Calculated properties

Formula  Symmetry  lab value  Functional  Calculated energy band gap [eV]
tetragonal MgCd4Se5  I-4  -  G0W0 with spin-orbit coupling  2.13
UFe2Ge2  I4/mmm  band gap = 0 eV (ThCr2Si2 type, a metal, no gap)  r2SCAN  0.00